With GGA-PBEsol, we obtain for Nb2Ta (space group C2/m) (remark: doubtful: it relaxed to a cell whose proportions differ from the given one's by over 8%; without LO-TO splitting) a highest zone-center phonon frequency of 196 cm⁻¹.
With r²SCAN, we obtain for Mg5TiGa2 (space group C222) (remark: without LO-TO splitting) a highest zone-center phonon frequency of 307 cm⁻¹.
Calculations on Ga<sub>2</sub>SeTe<sub>2</sub> (space group Imm2) (under 4 GPa pressure) with r²SCAN (remark: without LO-TO splitting) yield a highest zone-center phonon frequency of 279 cm⁻¹.
Calculations on IrCo2Al3 (space group Cmmm) with GGA-PBEsol (remark: without LO-TO splitting) yield a highest zone-center phonon frequency of 400 cm⁻¹.
Calculations on Hg<sub>4</sub>CdSe<sub>2</sub>Te<sub>3</sub> (space group R3m) with GGA-PBEsol (remark: without LO-TO splitting) yield a highest zone-center phonon frequency of 167 cm⁻¹.
Calculations on Mg<sub>5</sub>CaP<sub>4</sub> (space group P-3m1) with GGA-PBEsol (remark: without LO-TO splitting) yield a highest zone-center phonon frequency of 344 cm⁻¹.
With MACE-MPA-0 (machine-learned potential), we obtain for eta-AuSn4 (space group Ccce) (+1.5% uniaxial strain along [100]) (remark: without LO-TO splitting) a highest zone-center phonon frequency of 122 cm⁻¹.
With optB88-vdW, we obtain for ZrSe<sub>2</sub> (zirconium diselenide) (space group R-3m) (remark: without LO-TO splitting) a highest zone-center phonon frequency of 239 cm⁻¹.
With GGA-PBEsol, we obtain for ZnCa<sub>2</sub>Te<sub>3</sub> (space group P-3m1) (remark: without LO-TO splitting) a highest zone-center phonon frequency of 227 cm⁻¹.
Calculations on ordered Cd<sub>0.6</sub>Zn<sub>0.4</sub>Te (space group I-4m2) with HSE (remark: without LO-TO splitting) yield a highest zone-center phonon frequency of 185 cm⁻¹.
With HSE, we obtain for BiCaS<sub>3</sub> (space group C2/m) (using the CaBiSe<sub>3</sub> cell parameters) (remark: doubtful: it relaxed to a cell whose proportions differ from the given one's by over 8%; without LO-TO splitting) a highest zone-center phonon frequency of 452 cm⁻¹.
Calculations on YScIn2N4 (space group I4/mmm) (at 8 GPa) with PET-OMAD-S (machine-learned potential) (remark: without LO-TO splitting) yield a highest zone-center phonon frequency of 521 cm⁻¹.
With GGA-PBEsol, we obtain for Cd<sub>2</sub>BeSe<sub>3</sub> (space group P3m1) (remark: without LO-TO splitting) a highest zone-center phonon frequency of 538 cm⁻¹.
With BLYP, we obtain for AlYF<sub>6</sub> (space group Fm-3m) (biaxially strained by +1.5% in the (001) plane) (remark: without LO-TO splitting) a highest zone-center phonon frequency of 601 cm⁻¹.
With r²SCAN, we obtain for MgSrK<sub>2</sub>P<sub>2</sub> (space group P-4m2) (remark: without LO-TO splitting) a highest zone-center phonon frequency of 282 cm⁻¹.
With PET-OMAD-S (machine-learned potential), we obtain for W<sub>5</sub>Nb<sub>3</sub> (space group Pmm2) (remark: without LO-TO splitting) a highest zone-center phonon frequency of 304 cm⁻¹.